Computed values

We ran r2SCAN on the V_O-V_Si associate in alpha-quartz O2Si in P3_221 and found that its metastable (1+/0) charge transition level above the VBM is 0.42 eV.

When Se on Cd's site in CdZn3Se4 in P-4m2 is calculated with DD-RSH-CAM, the (2+/1+) charge transition level above the VBM is 0.24 eV, the (2+/1+) charge transition level below the CBM is 2.46 eV, the (1+/0) charge transition level above the VBM is 0.73 eV, the (1+/0) charge transition level below the CBM is 1.96 eV, the (0/1-) charge transition level above the VBM is 2.02 eV and the (0/1-) charge transition level below the CBM is 0.68 eV.

When the (100) face of Ba2In3Sn in Cm (outermost layer half a plane of Ba, subsurface In) is calculated with r2SCAN, the electron work function is 2.9 eV.

We ran r2SCAN+rVV10 on C2H12ClNNa2O8P2 in P2_1/m and found that its layer thickness z_max − z_min from atomic coordinates is 11.34 Å, its bulk interlayer spacing is 9.87 Å and its shortest interlayer contact is 1.49 Å.

When the (101) face of AgCdCuSiTe4 in I-4 (outermost layer half a plane of Cd, subsurface Te, from the bulk band edges) is calculated with r2SCAN+rVV10, the E_vac − E_VBM is 5.0 eV.

When O_i in Ge2N2O in Cmc2_1 is calculated with r2SCAN with HSE06 band edges (remark: further charges may be stable), the zero-phonon line for hole capture in charge state -2 is 2.50 eV, the dFC (hole capture, initial charge state -2) is 0.83 eV, the average phonon energy ⟨ħω⟩ for hole trapping at a defect of charge -2 is 41 meV, the lower bound to the Huang-Rhys S factor for hole capture at a centre in charge state -2 is 20.2, the classical barrier for nonradiative hole capture in charge state -2 is 0.84 eV and the luminescence band maximum for radiative capture of a hole by the defect with charge -2 is 1.67 eV.

We ran HSE06 on the (001) face of MnSb2Te4 in C2/m (outermost layer Te, subsurface Sb, Te and Mn, from the bulk band edges) and found that its E_vac − E_VBM is 4.9 eV.

We ran r2SCAN on the (111) face of CLu3Sn in Pm-3m (outermost layer half a plane of C, subsurface Lu3Sn) and found that its electron work function is 4.2 eV.

When the (001) face of C3Ti5V in C2/m (outermost layer Ti, subsurface Ti2C and V) is calculated with r2SCAN, the electron work function is 4.2 eV.

When CaCuO2 in Cmmm is calculated with r2SCAN, the atomic volume is 12 Å³ per atom.

We ran r2SCAN on the (111) surface of TiCuGa2 in P4/mmm (ending in TiCuGa2 over TiCuGa2) and found that its vertical relaxation of surface titanium (negative towards the centre of the slab) is -0.13 Å, its vertical relaxation of surface copper (negative towards the centre of the slab) is -0.01 Å and its vertical relaxation of surface gallium (negative towards the centre of the slab) is 0.16 Å.

When the (010) face of BiO3Sb in Pnnm (outermost layer Bi, subsurface O) is calculated with r2SCAN+rVV10, the cleavage energy is 25.3 meV/Å^2 and the tensile surface stress τ averaged over in-plane directions is 0.3 N/m.

When the Ge_Zr-N_O associate in monoclinic O2Zr is calculated with PBE0 (remark: the host may rearrange around Ge_Zr–N_O(+7); Ge_Zr–N_O(+7) may not be converged; Ge_Zr–N_O(+5) has rearranged away from the named sites), the (7+/5+) charge transition level above the VBM is 0.77 eV.

We ran r2SCAN on the (100) face of triclinic CuO4W in P-1 (outermost layer half a plane of Cu, subsurface 2 O, 2 O, W, W, 2 O, 2 O and 2 Cu) and found that its magnetic moment within the atomic spheres of the uppermost Cu atoms is 0.64 Bohr magnetons.

We ran r2SCAN with HSE06 band edges on V_O in H3NNaO3P in P6_3 (remark: further charges may be stable) and found that its (1+/0) charge transition level above the VBM is 2.32 eV and its (1+/0) charge transition level below the CBM is 4.74 eV.

We ran HSE06 on Mg_V in CuMgO4V in Cmcm and found that its (2-/3-) charge transition level above the VBM is 2.59 eV and its (2-/3-) charge transition level below the CBM is 0.05 eV.

We ran r2SCAN with HSE06 band edges on Pm_Y in O7Si2Y2 in P2_1/m (at the chemical potential limit most favorable to the defect) and found that its midgap formation energy is 0.05 eV.

We ran DD-RSH-CAM on V_N in ordered Ga0.25Al0.75N in Cm (Wyckoff position 2a (0.44, 0, 0.76)) and found that its (0/1-) charge transition level above the VBM is 4.86 eV, its (0/1-) charge transition level below the CBM is 0.79 eV, its (1-/2-) charge transition level above the VBM is 5.65 eV and its (1-/2-) charge transition level below the CBM is 0.00 eV.

When C_As in As4Be2SiSn in I-4 (at the chemical potential limit most favorable to the defect) is calculated with r2SCAN with HSE06 band edges, the midgap formation energy is 2.08 eV.

We ran r2SCAN on the (103) face of CoPt2 in I4/mmm (outermost layer CoPt2, subsurface CoPt2) and found that its E_surf is 1.8 J/m².

When the (33-1) surface of Mg3TeSe2 in Cc (ending in Mg over Mg2TeSe2, from the bulk band edges) is calculated with HSE06, the E_vac − E_VBM is 6.5 eV.

We ran r2SCAN on the (10-11) face of HgIn in R-3m (outermost layer half a plane of In, subsurface Hg) and found that its E_surf is 0.4 J/m².

When the (001) face of Mn3O4 in I4_1/amd (outermost layer half a plane of Mn, subsurface Mn2O4, from the bulk band edges) is calculated with r2SCAN+U, the E_vac − E_CBM is 4.0 eV.

When N_S in rock-salt CdS is calculated with r2SCAN with HSE06 band edges, the zero-phonon line for hole capture in charge state -1 is 0.66 eV, the dFC (hole capture, initial charge state -1) is 0.33 eV, the average phonon energy ⟨ħω⟩ for hole trapping at a defect of charge -1 is 15 meV, the lower bound to the Huang-Rhys S factor for hole capture at a centre in charge state -1 is 21.8, the classical barrier for nonradiative hole capture in charge state -1 is 0.08 eV and the luminescence band maximum for radiative capture of a hole by the defect with charge -1 is 0.33 eV.

When the (11-1) face of CrNaO6Si2 in C2/c (outermost layer NaO, subsurface SiO) is calculated with r2SCAN+U, the magnetic moment within the atomic spheres of the uppermost Cr atoms is 2.39 Bohr magnetons.

When the (10-14) face of ilmenite-type GeO3Zn (outermost layer O, subsurface 2 O) is calculated with r2SCAN, the occupied surface-state level above the bulk VBM is 0.55 eV, the onset of empty surface states below the bulk CB edge is 0.12 eV and the tensile surface stress τ averaged over in-plane directions is 2.8 N/m.

We ran r2SCAN with HSE06 band edges on Zr_La in La4O8Si in Pnma (Wyckoff position 4c at (0.01, 0.25, 0.01)) and found that its free-to-bound emission linewidth at 300 K (hole capture in charge state 0) is 0.60 eV.

When N_i in ordered In0.75Al0.25N in Cm is calculated with r2SCAN with HSE06 band edges, the unpaired electron number in the q = +2 state is 1 and the unpaired electron number in the q = 0 state is 1.

We ran r2SCAN on the (100) face of orthorhombic antiperovskite Ca3GeO in Pnma (outermost layer Ca, subsurface CaGeO) (remark: The ionisation energy lies outside the usual range, so it may be wrong) and found that its onset of empty surface states below the bulk CB edge is 0.30 eV and its tensile surface stress τ averaged over in-plane directions is 0.7 N/m.

We ran r2SCAN+rVV10 with HSE06 band edges on La_Hg in ordered Hg0.5Cd0.5S in Pna2_1 and found that its (1+/0) charge transition level above the VBM is 1.31 eV and its (1+/0) charge transition level below the CBM is 0.01 eV.

When the (010) face of BaBi2O5 in Cmcm (outermost layer 2 O, subsurface Ba) is calculated with r2SCAN, the tensile surface stress τ averaged over in-plane directions is 0.6 N/m.

We ran r2SCAN+U on O11V6 in P-1 and found that its V–O nearest-neighbor distance is 1.71 Å.